DFT results

Crystal & Space group & Case & Method & Remark & Result \\
\hline
zinc-blende indium(III) phosphide & - & K_{In} center, charge -2, K relaxed off the site, no free-carrier scattering, 1e20 defects/cm³ & PBEsol (partly with r2SCAN force constants) + T-matrix and Boltzmann transport & the same calculation in r2SCAN missed its lab check on dopants that give free carriers; the defect's scattering is probably a little low & mean phonon-defect scattering rate (0.5 THz) 0.41 ns⁻¹; mean phonon-defect scattering rate (1 THz) 18 ns⁻¹; mean phonon-defect scattering rate (1.5 THz) 110 ns⁻¹; mean phonon-defect scattering rate (2 THz) 76 ns⁻¹; mean phonon-defect scattering rate (3 THz) 180 ns⁻¹ \\
IGZO & #160 & Na_{In} center, ordered model, neutral, 1e20 defects/cm³ & r2SCAN + T-matrix and Boltzmann transport & this method missed its lab check; the real, disordered material conducts heat much less well & mean phonon-defect scattering rate (0.5 THz) 0.17 ns⁻¹; mean phonon-defect scattering rate (1 THz) 3.1 ns⁻¹; mean phonon-defect scattering rate (1.5 THz) 21 ns⁻¹; mean phonon-defect scattering rate (2 THz) 51 ns⁻¹; mean phonon-defect scattering rate (3 THz) 91 ns⁻¹; mean phonon-defect scattering rate (4 THz) 110 ns⁻¹ \\
diamond-cubic germanium & #227 & Nb_{Ge} center, charge +1, Nb relaxed off the site, like an interstitial beside a vacancy, no free-carrier scattering, 1e20 defects/cm³ & HSE06 (partly with r2SCAN force constants) + T-matrix and Boltzmann transport & the same calculation in r2SCAN missed its lab check on dopants that give free carriers; rough, as its electronic state depends on the k-points; the force constants are rough & mean phonon-defect scattering rate (0.5 THz) 0.069 ns⁻¹; mean phonon-defect scattering rate (1 THz) 1.2 ns⁻¹; mean phonon-defect scattering rate (1.5 THz) 12 ns⁻¹; mean phonon-defect scattering rate (2 THz) 79 ns⁻¹; mean phonon-defect scattering rate (3 THz) 150 ns⁻¹; mean phonon-defect scattering rate (4 THz) 170 ns⁻¹ \\
ZnTe & F-43m & H on Te's site, charge +1, H relaxed off the site, like an interstitial beside a vacancy, no free-carrier scattering, 1e20 defects/cm³ & HSE06 (partly with r2SCAN force constants) + T-matrix and Boltzmann transport & the same calculation in r2SCAN missed its lab check on dopants that give free carriers; the defect's scattering is probably a little low & mean phonon-defect scattering rate (0.5 THz) 0.75 ns⁻¹; mean phonon-defect scattering rate (1 THz) 23 ns⁻¹; mean phonon-defect scattering rate (1.5 THz) 80 ns⁻¹; mean phonon-defect scattering rate (2 THz) 84 ns⁻¹ \\
β-gallia & - & Bi_{Ga} center, octahedral Ga site, neutral, 1e20 defects/cm³ & r2SCAN + T-matrix and Boltzmann transport & this method missed its lab check; the longest shear waves are probably too slow & mean phonon-defect scattering rate (1 THz) 3.6 ns⁻¹ \\
monoclinic zirconium oxide & #14 & V_O, fourfold O site, charge +2, no free-carrier scattering, 1e20 defects/cm³ & HSE06 (partly with r2SCAN force constants) + T-matrix and Boltzmann transport & the same calculation in r2SCAN missed its lab check on dopants that give free carriers; the defect's scattering is probably a little low; the host's anharmonic force constants fit less well than usual; a lower structure may have been missed; this charge state may not be the stable one & mean phonon-defect scattering rate (1.5 THz) 2.6 ns⁻¹; mean phonon-defect scattering rate (2 THz) 8.6 ns⁻¹; mean phonon-defect scattering rate (3 THz) 100 ns⁻¹ \\